First-principles data

- RhNi3Al4 in P4/mmm, No. 123: hybrid DFT (HSE06) volume per atom 12 Å3/atom
- PbCdSe2 in P3m1, No. 156: rSCAN volume per atom 34 Å3/atom